Formula	Space group	Theory	Result
BaCu4Si2	Cmmm	r²SCAN	number of 5p electrons per barium atom in filled states 6.0; band center ε_5p − EF of occupied Ba states -13.44 eV; number of 3d electrons per copper atom in filled states 9.7; band center ε_3d − EF of occupied Cu states -3.35 eV; number of 3p electrons per silicon atom in filled states 3.6; band center ε_3p − EF of occupied Si states -2.83 eV
MgZnGa₄	P1̄, No. 2	r²SCAN	number of 3d electrons per zinc atom in filled states 9.9; band center ε_3d − EF of occupied Zn states -7.92 eV; number of 4s electrons per gallium atom in filled states 1.2; band center ε_4s − EF of occupied Ga states -6.39 eV; number of 4p electrons per gallium atom in filled states 2.4; band center ε_4p − EF of occupied Ga states -3.70 eV
SrSn₃Cl₈	Pm3̄m, No. 221	r²SCAN+rVV10	number of 5s electrons per tin atom in filled states 2.0; band center ε_5s − E_VBM of occupied Sn states -4.44 eV; number of 5p electrons per tin atom in filled states 1.2; number of 3p electrons per chlorine atom in filled states 5.5; band center ε_3p − E_VBM of occupied Cl states -2.31 eV
Y₁₀Ga₃As₃	P6̄2m, No. 189	r²SCAN	number of 4s electrons per arsenic atom in filled states 1.5; band center ε_4s − EF of occupied As states -11.29 eV; number of 4p electrons per arsenic atom in filled states 3.9; band center ε_4p − EF of occupied As states -3.34 eV